Computed values

The reaction HfCl4 → HfCl3* + Cl* at a full inhibitor layer of hexanethiol (bound by HexSH + OH* → C6H13S* + H2O; 4.2 per nm²), less one molecule per cell, on amorphous HfO2 with 6.7×10¹⁴ OH/cm² (1.19 nm² supercell, gas pressure 10 Pa) was studied in transition-state theory on HSE06-D3(BJ)//r2SCAN+rVV10 (remark: not checked against measurements; an unconfirmed saddle; one patch of a glass that a learned potential made; the product can fall back, so it assumes a further step that takes 1 s; with estimated vibrations), where its log10 of the net turnover frequency in s⁻¹ at 150 °C, neglecting competing reactions equals -8.1, its log10 of the net turnover frequency in s⁻¹ at 250 °C, neglecting competing reactions equals -6.5 and its log10 of the net turnover frequency in s⁻¹ at 350 °C, neglecting competing reactions equals -5.4. Within ωB97M-V/SMD//B3LYP-D4 with no outer waters and a literature proton hydration energy, the deprotonation of [AuCl3(H2O)] to [AuCl3(OH)]⁻ and H⁺ in aqueous solution (remark: this method missed its lab check; the method's mean absolute error on like measurements is 4.1 log units) is found to have a pKa value at 25 °C of -4.2 and a ΔG° of reaction at 25 °C of -24.2 kJ mol⁻¹. A Zn atom (neighbours O at 1.89, 1.97 and 2.07 Å; H at 1.62 Å; nearest metal Zn at 2.62 Å; 1.62 Å from the defect) at an O vacancy holding two H (charge 0; as two H on metals; the missing O was bonded to 2 In, 1 Ga and 1 Zn; nearest metals In at 2.1 Å, In at 2.1 Å, Ga at 2.3 Å, Zn at 2.8 Å and Ga at 3.3 Å) in amorphous In-Ga-Zn oxide (In:Ga:Zn = 3:1:2) was studied in HSE06 ΔSCF on r2SCAN geometries (remark: not checked against measurements; a learned potential made the glass; includes a lasting rearrangement of the glass), where its XPS chemical shift ΔEb of the Zn 2p level relative to its mean in the defect-free film equals -0.35 eV. Al migration by the vacancy mechanism in RuTi [Pm-3m] (on Ti's site, paired with a vacancy of Ti, rich limits set by the pure elements or spontaneous vacancies, ignoring other compounds) was studied in PBEsol on r2SCAN geometries (remark: the same calculation in r2SCAN missed its lab check; an upper bound; diffusion in real samples may be far faster), where its Ea for diffusion, equilibrium cv, Ru-rich equals 5.07 eV and its Ea for diffusion, equilibrium cv, Ti-rich equals 6.58 eV. Within r2SCAN+rVV10, BCl3 adsorbed on hydroxylated bixbyite Y2O3(111), with 3.1 bridging OH per nm² (coverage 0.52 per nm², intact) is found to have a shortest Cl-Y bond length between adsorbate and surface of 2.82 Å, a shortest B-O bond length between adsorbate and surface of 1.37 Å, a smallest H-acceptor separation among surface-donated O-H···Cl hydrogen bonds of 2.38 Å and a largest B-Cl bond length change, adsorbed minus free molecule of 0.310 Å. Within rev-vdW-DF2, splitting of CH3C(O)2CHC(CH3)O* into co-products CH3C(CH)O* and CH3C(O)O* on the (0001) face of ruthenium (remark: not checked against measurements) is found to have a surface reaction energy ΔE, each adsorbate in its own cell of -1.09 eV. Within r2SCAN+rVV10, polar orthorhombic (Pca21) ZrO2 with Ce on 25% of the cation sites (zero pressure, one Zr24Ce8O64 SQS) (remark: not checked against measurements; the polar phase is strongly distorted) is found to have an arithmetic mean of the Voigt and Reuss bulk moduli of 209 GPa and a shear modulus G (VRH) of 87 GPa. Within r2SCAN+rVV10, a lone Hf atom on a free-standing graphene membrane with a 21.8° tilt grain boundary consisting of pentagons and heptagons (relaxed adsorption geometry) is found to have a Hf Bader charge of 1.40 e and a shortest Hf–C interatomic distance of 2.28 Å.